Simulation summary

Compound	Space group	Case	Functional	Result
CMgSc2	R-3m	on the lattice of MgSc2O	HSE	density of states N(E) averaged over approximately E_F ± 0.2 eV 0.444 states/eV per atom; average Fermi velocity 2.887 10⁵ m/s
titanium monoarsenide	P-6m2	-2% biaxial strain in the (0001) plane	LDA+SOC	density of states N(E) averaged over approximately E_F ± 0.2 eV 1.271 states/eV per atom; largest atomic spin magnetic moment 0.340 Bohr magnetons; maximum absolute site-resolved orbital moment m_orb 0.011 Bohr magnetons
Cu2SnSr	R-3m	-	GGA-PBEsol	density of states N(E) averaged over approximately E_F ± 0.2 eV 0.300 states/eV per atom; average Fermi velocity 7.408 10⁵ m/s; VRH shear modulus G 28.08 GPa; Young's modulus (Voigt–Reuss–Hill average) 72.03 GPa; elastic stiffness c11 136.7 GPa; elastic stiffness c12 61.26 GPa
CMo2NRu2	Imm2	-	DFT-LDA	density of states N(E) averaged over approximately E_F ± 0.2 eV 0.678 states/eV per atom
platinum digermanide	Pnnm	+2% biaxial strain in the (001) plane, other dimensions held	r2SCAN+SOC	density of states N(E) averaged over approximately E_F ± 0.2 eV 0.363 states/eV per atom
InSn	P4/mmm	-1% uniaxial strain along [100]	GGA-PBEsol	density of states N(E) averaged over approximately E_F ± 0.2 eV 0.492 states/eV per atom; average Fermi velocity 11.58 10⁵ m/s
InSbTe4	C2/m	-	GGA-PBEsol	density of states N(E) averaged over approximately E_F ± 0.2 eV 0.579 states/eV per atom
Al3CuSi2Y3	P-62m	on the lattice of Y3CuGa2Al3	r²SCAN	density of states N(E) averaged over approximately E_F ± 0.2 eV 0.448 states/eV per atom